DFT results

formula  space group  system  method  remark  energy of the pair relative to the two isolated defects [eV]
Ga9Al6P3As10Te2  P1  far pair  r2SCAN+D4  doubtful: the reference from which the result counts may be unsound  0.002
Zr2Pt4S6AsSe5  P3m1  middle dopant–dopant configuration  GFN1-xTB (tight binding)  doubtful: it includes the strain energy of another functional's geometry  0.445
Cu4Hg2Sn2Te7I  Cm  long dopant–dopant distance  SevenNet-0 (machine-learned potential)  -  -0.002
Y3Sc2AlPN5  P1  two dopants in close proximity  r2SCAN+D3(BJ)-ATM  doubtful  -0.753